Computed values

| formula | case | theory | remark | result |
|---|---|---|---|---|
| a 2-atom Co cluster on bare Si(100), with buckled dimers (p(2×2)) | lowest form found, unreacted with the surface | rev-vdW-DF2 | the same calculation in r2SCAN+rVV10 missed its lab check; an atom lies within the surface; the flat form isn't level | average adatom–adatom binding energy per atom of the cluster, isolated-adatom reference (positive = attractive) -0.08 eV; binding energy of one atom to the rest of the adsorbed cluster, relative to an isolated adatom (positive if bound) -0.15 eV; energy per metal atom referenced to the bulk phase of the metal 0.91 eV; cluster binding energy per atom with respect to atoms in vacuum (> 0 if bound) 4.26 eV |
| 4-atom Pd cluster on the bare TiN(100) surface | most stable configuration found, no reaction with the surface | r2SCAN+rVV10 | this method missed its lab check; the program warned about an electronic state | average adatom–adatom binding energy per atom of the cluster, isolated-adatom reference (positive = attractive) 0.65 eV; binding energy of one atom to the rest of the adsorbed cluster, relative to an isolated adatom (positive if bound) 1.15 eV |